First-principles data

At the PBEsol level, the (010) facet of P2Sc3 in Pnma (slab thickness = 3.7 Å) shows a density of states within about 0.2 eV of the Fermi level of 1.726 states/eV per atom.